Simulation summary

Calculations on the reaction Mo(PhEt)2(g) + 8 HCOOH(g) → Mo(s) + PhEt(g) + 16 CO(g) + 13 H2(g) (PhEt: ethylbenzene) with r2SCAN+rVV10//rev-vdW-DF2 (remark: this method missed its lab check, putting depositions too far uphill) yield a ΔE_rxn (electronic) of 21.19 eV, a Gibbs free energy of reaction at 200 °C and 1 bar partial pressure of each gas of 3.64 eV, a Gibbs free energy of reaction at 300 °C and 1 bar partial pressure of each gas of 0.69 eV and a Gibbs free energy of reaction at 400 °C and 1 bar partial pressure of each gas of -2.28 eV. With r2SCAN+rVV10//rev-vdW-DF2, we obtain for the reaction WH2Cp2(g) + 10 O2(g) → W(s) + 10 CO2(g) + 6 H2(g) (remark: this method missed its lab check, putting depositions too far uphill) a ΔE_rxn (electronic) of -40.05 eV, a Gibbs free energy of reaction at 200 °C and 1 bar partial pressure of each gas of -43.30 eV, a Gibbs free energy of reaction at 300 °C and 1 bar partial pressure of each gas of -43.85 eV and a Gibbs free energy of reaction at 400 °C and 1 bar partial pressure of each gas of -44.43 eV. Calculations on the reaction 5/2 Zr(CH3)2Cp2(g) + Si2Cl6(g) + 10 H2(g) → ZrSi2(s) + 3/2 ZrCl4(g) + 15 C2H4(g) with rev-vdW-DF2 (remark: this method missed its lab check, putting depositions too far uphill) yield a ΔE_rxn (electronic) of 2.15 eV, a Gibbs free energy of reaction at 200 °C and 1 bar partial pressure of each gas of -0.58 eV, a Gibbs free energy of reaction at 300 °C and 1 bar partial pressure of each gas of -1.40 eV and a Gibbs free energy of reaction at 400 °C and 1 bar partial pressure of each gas of -2.16 eV. With rev-vdW-DF2, we obtain for the reaction Cu(P(CH3)3)Cp(g) + 1/2 Al(C2H5)3(g) → Cu(s) + 1/2 Al(C2H5)2Cp(g) + 1/2 CpH(g) + P(CH3)3(g) + 1/2 C2H4(g) (remark: this method missed its lab check, putting depositions too far uphill) a ΔE_rxn (electronic) of -0.07 eV, a Gibbs free energy of reaction at 200 °C and 1 bar partial pressure of each gas of -0.73 eV, a Gibbs free energy of reaction at 300 °C and 1 bar partial pressure of each gas of -0.85 eV and a Gibbs free energy of reaction at 400 °C and 1 bar partial pressure of each gas of -0.97 eV.